crystal, system, method, remark, result
amorphous ternary oxide containing indium and zinc in a mole ratio of 1 to 5, "O atom (bonded to 4 Zn at 1.93 to 2.04 Å), undefected host, quenched structure no. 3", LAK on r2SCAN geometries, such values missed their lab check; a learned potential made the glass, quadrupole coupling C_Q of ¹⁷O 1.69 MHz
a-InGaZnO (In:Ga:Zn = 1:2:1), "O atom (bonded to 2 In and 1 Ga at 1.81 to 2.12 Å), undefected host, quenched structure no. 7", r2SCAN with semicore states, such values missed their lab check; a learned potential made the glass, quadrupole coupling C_Q of ¹⁷O 5.17 MHz
amorphous Ga-Zn oxide (Ga:Zn = 1:2), "O atom (bonded to 4 Zn; 2.77 Å from the defect) at an O vacancy holding one H (charge +1; as H on metal; the missing O was bonded to 1 Ga and 3 Zn; nearest metals Ga at 1.7 Å, Zn at 2.2 Å, Zn at 2.3 Å, Zn at 2.6 Å and Zn at 3.4 Å)", LAK on r2SCAN geometries, such values missed their lab check; a learned potential made the glass, quadrupole coupling C_Q of ¹⁷O -1.64 MHz
low-density non-crystalline InGaZnO4 (mass density 5.53 g/cm³), "O atom (bonded to 1 In, 2 Ga and 1 Zn; 2.48 Å from the defect) at interstitial H (charge +1; as a hydroxyl; nearest metals Zn at 2.4 Å, Ga at 2.7 Å, Zn at 2.8 Å, Ga at 2.8 Å and Zn at 2.9 Å)", HSE06 on r2SCAN geometries, such values missed their lab check; a learned potential made the glass, quadrupole coupling C_Q of ¹⁷O -2.39 MHz
amorphous ternary oxide containing gallium and zinc in a mole ratio of 5 to 1, "O atom (bonded to 3 Ga; 3.73 Å from the defect) at interstitial H (charge +1; as a hydroxyl; nearest metals Ga at 2.4 Å, Ga at 2.5 Å, Ga at 2.7 Å, Ga at 3.1 Å and Ga at 3.4 Å)", DFT-r2SCAN, such values missed their lab check; a learned potential made the glass; includes a lasting rearrangement of the glass, quadrupole coupling C_Q of ¹⁷O 5.97 MHz; field-gradient asymmetry η 0.27
a-InGaZnO (In:Ga:Zn = 1:1:4), "O atom (bonded to 1 Ga and 3 Zn at 1.79 to 2.43 Å), undefected host, quenched structure no. 5", LAK on r2SCAN geometries, such values missed their lab check; a learned potential made the glass, quadrupole coupling C_Q of ¹⁷O 3.47 MHz
a-InGaZnO (In:Ga:Zn = 1:1:2), "O atom (bonded to 1 In, 1 Ga and 1 Zn at 1.80 to 2.12 Å), undefected host, quenched structure no. 7", r2SCAN with semicore states, such values missed their lab check; a learned potential made the glass, quadrupole coupling C_Q of ¹⁷O 5.18 MHz
amorphous In-Ga-Zn oxide (In:Ga:Zn = 2:1:3), "O atom (bonded to 2 In, 1 Ga and 1 Zn; 2.44 Å from the defect) at interstitial H (charge -1; as H on metal; nearest metals Zn at 1.9 Å, In at 1.9 Å, Zn at 2.1 Å, Zn at 2.2 Å and In at 3.4 Å)", HSE06 on r2SCAN geometries, such values missed their lab check; a learned potential made the glass; usually not the lowest form at this charge; includes a lasting rearrangement of the glass, quadrupole coupling C_Q of ¹⁷O -3.42 MHz
a-InGaZnO (In:Ga:Zn = 2:3:1), "O atom (bonded to 2 In, 1 Ga and 1 Zn at 1.85 to 2.26 Å), undefected host, quenched structure no. 5", LAK on r2SCAN geometries, such values missed their lab check; a learned potential made the glass, quadrupole coupling C_Q of ¹⁷O 3.34 MHz
amorphous In-Ga-Zn oxide (In:Ga:Zn = 1:4:1), "O atom (bonded to 1 In and 2 Ga at 1.86 to 2.11 Å), defect-free, quenched sample 6", LAK on r2SCAN geometries, such values missed their lab check; a learned potential made the glass, quadrupole coupling C_Q of ¹⁷O 5.39 MHz
amorphous ternary oxide containing indium and gallium in a mole ratio of 1 to 5, "O atom (bonded to 3 Ga; 3.61 Å from the defect) at interstitial H (charge -1; as a hydroxyl; nearest metals Ga at 2.3 Å, Ga at 2.6 Å, In at 2.7 Å, Ga at 2.8 Å and Ga at 3.1 Å)", HSE06 on r2SCAN geometries, "such values missed their lab check; a learned potential made the glass; metals trap two of the electrons, and in HSE06 such forms are almost never as stable as charge +1", quadrupole coupling C_Q of ¹⁷O 6.20 MHz
a-InGaZnO (In:Ga:Zn = 3:1:2), "O atom (bonded to 1 In, 2 Ga and 1 Zn; 3.99 Å from the defect) at interstitial H (charge +1; as a hydroxyl; nearest metals In at 2.4 Å, In at 2.4 Å, Ga at 2.4 Å, Zn at 2.6 Å and Zn at 3.2 Å)", HSE06 on r2SCAN geometries, such values missed their lab check; a learned potential made the glass, quadrupole coupling C_Q of ¹⁷O -2.98 MHz
amorphous ternary oxide containing gallium and zinc in a mole ratio of 2 to 1, "O atom (bonded to 1 Ga and 3 Zn at 1.84 to 2.18 Å), undefected host, quenched structure no. 6", r2SCAN with semicore states, such values missed their lab check; a learned potential made the glass, quadrupole coupling C_Q of ¹⁷O -2.44 MHz
a-InGaZnO (In:Ga:Zn = 3:1:1), "O atom (bonded to 2 In and 1 Ga at 1.94 to 2.12 Å), undefected host, quenched structure no. 7", r2SCAN with semicore states, such values missed their lab check; a learned potential made the glass, quadrupole coupling C_Q of ¹⁷O 3.96 MHz
amorphous ternary oxide containing gallium and zinc in a mole ratio of 1 to 1, "O atom (bonded to 2 Ga and 2 Zn; to 2 Ga and 1 Zn without the defect; 3.73 Å from the defect) at an O vacancy (charge +2; the missing O was bonded to 1 Ga and 3 Zn; nearest metals Ga at 2.1 Å, Zn at 2.7 Å, Zn at 2.8 Å, Zn at 2.9 Å and Ga at 3.2 Å)", HSE06 on r2SCAN geometries, such values missed their lab check; a learned potential made the glass; includes a lasting rearrangement of the glass, quadrupole coupling C_Q of ¹⁷O -2.80 MHz
amorphous ternary oxide containing indium and zinc in a mole ratio of 5 to 1, "O atom (bonded to 3 In at 2.00 to 2.12 Å), undefected host, quenched structure no. 4", LAK on r2SCAN geometries, such values missed their lab check; a learned potential made the glass, quadrupole coupling C_Q of ¹⁷O 3.89 MHz